Calculated properties

Q: What does r²SCAN give for Sr2ScPd4Ge3 [P-4m2]?
A: The spectral position of the reflectivity minimum is 520 nm and the reflectance at the dip is 45 %.

Task: estimate the r2SCAN+rVV10 result for LaAlBi2 [P6/mmm].
Answer: spectral position of the reflectivity minimum 500 nm and reflectance at the dip 49 %